Computed values

[r2SCAN+rVV10] carbon-doped oxide (SiCOH) with two CH3 for every three Si (amorphous Si₂₇C₁₈O₄₅H₅₄ model), reaction Si-O + H2S → Si-SH + H-O of one molecule with one Si-O bond, at one 1.64 Å bond picked for a low product, with the attacked Si bonded to 3 O and 1 C, and the leaving O to 2 Si at an angle of 134° to the bond, in the product (remark: the glass is a bond-switching model): distance from the attacked Si to the leaving O = 4.02 Å, distance from the attacked Si to the molecule's S = 2.16 Å, distance from the molecule's S to the transferred H = 2.52 Å, distance from the leaving O to the transferred H = 0.97 Å